[ωB97X-D3(BJ)] gas-phase protolysis Ni(tmeda)Cl2 + N2H4 → Ni(NH2NH)(tmeda)Cl + HCl, tmeda: tetramethylethylenediamine (remark: a ground state's spin is unsure): Ni-N distance (new bond in the first product) = 1.95 Å, Ni-N Mayer bond order (new bond in the first product) = 0.97, Hirshfeld charge on the Ni in the first product = 0.23 e
[ωB97X-D3(BJ)] gaseous Ni(NMe2), name: (dimethylamido)nickel: Ni-N distance = 1.762 Å